{"compound": "(001)-oriented Al3 Au1 Y1 surface", "space_group": "No. 107", "system": "outermost layer half a layer of Y, subsurface Al", "method": "DFT-r2SCAN", "WF [eV]": 3.70}
{"compound": "(110)-oriented Al1 Cu1 S1 Te1 surface", "space_group": "No. 9", "system": "outermost layer Cu, subsurface Te and Cu and, on the other side, outermost layer Te, subsurface Al", "method": "DFT-r2SCAN", "mean surface excess energy per unit area [J/m^2]": 0.43, "E_CBM − ESS (lowest unoccupied surface state) [eV]": 0.27, "mean tensile surface stress averaged over in-plane directions [N/m]": 0.7}